First-principles data

Task: estimate the transition-state theory on ωB97M-V//r2SCAN+rVV10 result for the reaction Ru(tmm)(CO)3 → Ru(tmm)(CO)2* + CO (Ru(tmm)(CO)3 = tricarbonyl(trimethylenemethane)ruthenium) on OH-covered m-HfO2(-111) (terminal hydroxyls: 2.3 nm⁻², bridging hydroxyls: 2.3 nm⁻²) (1.31 nm² cell, gas at 10 Pa) (remark: r2SCAN+rVV10 missed its lab check on sticking probabilities).
Answer: Arrhenius activation energy of the reaction from the adsorbed state (250 °C) 1.50 eV, log10 of the rate constant of the reaction from the adsorbed state in s⁻¹ (250 °C) -1.4, log10 of the reverse rate constant in s⁻¹ (250 °C) 8.6 and log10 of the reaction probability per collision (250 °C) -11.1

Task: estimate the transition-state theory on ωB97M-V//r2SCAN+rVV10 result for the reaction O-H* + RuCpEt(CO)2 → O-RuEt(CO)2* + CpH (RuCpEt(CO)2 = dicarbonyl(cyclopentadienyl)(ethyl)ruthenium) at a full inhibitor layer of acetic acid (bound by AcOH + OH* → C2H3O2* + H2O; 3.4 per nm²) on amorphous SiO2 with 4.1 OH per nm² (1.45 nm² cell, gas at 10 Pa) (remark: not checked against measurements; one patch of a glass that a learned potential made; the slab has a lower form; with estimated vibrations).
Answer: Arrhenius activation energy of the reaction from the adsorbed state (250 °C) 2.57 eV, log10 of the rate constant of the reaction from the adsorbed state in s⁻¹ (250 °C) -12.8, log10 of the reverse rate constant in s⁻¹ (250 °C) 1.0, log10 of the rate constant of desorption of the gaseous product in s⁻¹ (250 °C) 12.9 and log10 of the reaction probability per collision (250 °C) -24.2

Task: estimate the transition-state theory on r2SCAN+rVV10 result for the reaction Si2Cl6 → Si(SiCl3)Cl2* + Cl* at a full inhibitor layer of butanethiol (bound by BuSH → C4H9S* + ½ H2; 5.6 per nm²), less one molecule per cell, on clean TiN(100) (1.78 nm² cell, gas at 10 Pa) (remark: not checked against measurements; from a constrained structure, not a true saddle; the inhibitors move aside, over an unknown barrier; the reference layer relaxed to a lower form; the top may be a constrained point on the way into the layer; with estimated vibrations).
Answer: Arrhenius activation energy of the reaction from the adsorbed state (400 °C) 1.34 eV, log10 of the prefactor of the reaction from the adsorbed state in s⁻¹ (400 °C) 11.8, log10 of the rate constant of the reaction from the adsorbed state in s⁻¹ (400 °C) 1.7 and log10 of the forward rate per site in s⁻¹, ignoring the reverse reaction (400 °C) -8.9

Q: What does transition-state theory on optB88-vdW//r2SCAN+rVV10 give for the reaction HfCpCl3 → C5H4Cl3Hf* + H* (by C-H scission; HfCpCl3 = trichloro(cyclopentadienyl)hafnium) at a full inhibitor layer of butanethiol (bound by BuSH → C4H9S* + ½ H2; 6.1 per nm²), less one molecule per cell, on clean W(110) (1.48 nm² cell, gas at 10 Pa) (remark: not checked against measurements; the inhibitors move aside, over an unknown barrier; the reference layer relaxed to a lower form; with estimated vibrations)?
A: The Arrhenius activation energy of the reaction from the adsorbed state (250 °C) is 1.65 eV, the log10 of the rate constant of the reaction from the adsorbed state in s⁻¹ (250 °C) is -3.7, the log10 of the reverse rate constant in s⁻¹ (250 °C) is 1.0 and the log10 of the reaction probability per collision (250 °C) is -16.2.